Calculated properties

crystal	space group	system	theory	remark	result
C4MoTi6V	R3m, rhombohedral	neutral missing C atom (Va(C)) (next to 6 Ti), 24-atom cell	HISS	-	density of states within about 0.4 eV of the Fermi level 0.573 states/eV per atom
AuCuRu4Sc6	I4/mmm, tetragonal	-	LAK	-	density of states within about 0.4 eV of the Fermi level 0.443 states/eV per atom
AuBa2Sr	P4/mmm, tetragonal	-	optB88-vdW	-	density of states within about 0.4 eV of the Fermi level 1.061 states/eV per atom
MgPd6Sc	P4/mmm, tetragonal	-	AM05	-	density of states within about 0.4 eV of the Fermi level 0.835 states/eV per atom
Ir9ScTi2	P4/mmm, tetragonal	-	HSE	-	density of states within about 0.4 eV of the Fermi level 0.658 states/eV per atom
Ni3Sn-type InTi3	-	Cu atom occupying an In lattice site (Cu(In)), 25% Cu	r²SCAN	-	density of states within about 0.4 eV of the Fermi level 1.266 states/eV per atom
Ba2O6RuTi	I4/mmm, tetragonal	neutral missing O atom (v(O)), 30-atom cell	r²SCAN	-	density of states within about 0.4 eV of the Fermi level 0.256 states/eV per atom; spin polarisation near the Fermi level -95.80 %; net spin moment of the cell 6 μB; largest spin moment on one atom 1.714 μB
Ge3SiSn3	Cm, monoclinic	neutral missing Si atom (v(Si)) (next to 1 Ge, 1 Si and 2 Sn), 42-atom cell	r²SCAN	doubtful: a label or description may not fit the structure that was computed	density of states within about 0.4 eV of the Fermi level 0.180 states/eV per atom
L12 Ir3Nb	-	-	r²SCAN	-	density of states within about 0.4 eV of the Fermi level 0.391 states/eV per atom
BaO6SrTaZr	F-43m, cubic	-	SG4	-	density of states within about 0.4 eV of the Fermi level 0.187 states/eV per atom; shear modulus (Hill average) 87.89 GPa; Young's modulus (Hill average) 226.4 GPa; highest zone-centre vibration of the computed cell 792.7 cm⁻¹; Poisson's ratio (Hill average) 0.288; longitudinal speed of sound in a polycrystal 6.432 km/s
VNi2Si3	P-4m2	-	MS-PBEl	-	density of states within about 0.4 eV of the Fermi level 0.572 states/eV per atom
B2 AlPd	Pm-3m, cubic	-	SCAN	-	density of states within about 0.4 eV of the Fermi level 0.302 states/eV per atom
BIr2LaZn2	P4/mmm, tetragonal	-	vdW-DF-cx	-	density of states within about 0.4 eV of the Fermi level 0.307 states/eV per atom
Ta2IrB2	P4/mbm	neutral Ir vacancy, 30-atom cell	r²SCAN	-	density of states within about 0.4 eV of the Fermi level 0.420 states/eV per atom
B2 CoFe	Pm-3m, cubic	W atom occupying a Co lattice site (W(Co)), 1 in 16	r²SCAN	-	density of states within about 0.4 eV of the Fermi level 0.441 states/eV per atom; spin polarisation near the Fermi level -36.14 %; net spin moment of the cell 74.11 μB; largest spin moment on one atom 3.120 μB
AgAl8Cu2Ni3	Pm, monoclinic	-	mBEEF	-	density of states within about 0.4 eV of the Fermi level 0.369 states/eV per atom